Computed values

zircon-type ZrSiO4, nearest-neighbor V_O–F_O pair, charge 0, spin 1/2, about Cs symmetry, nucleus: Zr with 7 O at 2.10 to 2.29 Å, 3.01 Å from the atom with the most spin by HSE06 hybrid DFT (remark: not checked against measurements; this charge is never the stable one) => quadrupole coupling eQVzz/h of ⁹¹Zr -29.4 MHz, field-gradient asymmetry η 0.52
gaseous As(NMe2)3, name: tris(dimethylamino)arsine by G0W0@ωB97X-D3(BJ)//ωB97X-D3(BJ) => binding energy of occupied level 19 (counted from the highest, with levels of like energy grouped) 20.0 eV
gas-phase dissociative ionization e⁻ + SbCl2(OiPr) → SbCl(OiPr)⁺ + Cl + 2 e⁻ by CCSD(T)//ωB97X-D3(BJ) (remark: not checked against measurements) => thermochemical threshold energy at 0 K 10.96 eV
orthorhombic Hf0.5Zr0.5O2(100) on amorphous SiO2, Hf atom (bonded to 6 O at 2.04 to 2.21 Å; 2.1 Å from the defect's centre; 4.0 Å into the orthorhombic Hf0.5Zr0.5O2 from the interface) at an O vacancy (charge 0; 4.5 Å into the orthorhombic Hf0.5Zr0.5O2 from the interface) in a stack by HSE06 hybrid DFT (remark: one small model of the interface; the alloy is an ordered stand-in) => intrinsic-atomic-orbital (IAO) charge of Hf (ground state) 1.32 e